compound; space group; method; result
Zn2PbO4; Fd-3m; r2SCAN meta-GGA; "shear modulus 40 GPa; Young's modulus 111 GPa"
Ag2Mg2Ba; P4/nmm; DFT (PBE); "density 4.89 g/cm³; energy above competing phases 21 meV/atom; cohesive energy 2.21 eV/atom; states at Fermi level 0.54 per eV per atom"
ZnBa2Sb2; Ibam; HSE06 hybrid DFT; computed least direct gap 1.02 eV
LaLiAs2; P21/m; HSE06 hybrid DFT; computed band gap 0.00 eV